DFT results

Q: What does BEEF-vdW give for InGa<sub>2</sub>P<sub>2</sub>As (I-4m2) (under biaxial strain of +2.4% in the (001) plane)?
A: The total energy per atom referenced to zero strain is 8.141 meV/atom and the avg. in-plane stress (+ = tension) is 2.269 GPa.

Task: estimate the HSE12s result for B20 cobalt monosilicide (P2<sub>1</sub>3) (ε_[110] = -2.4%, uniaxial).
Answer: total energy per atom referenced to zero strain 6.115 meV/atom and uniaxial stress (tension positive) -8.578 GPa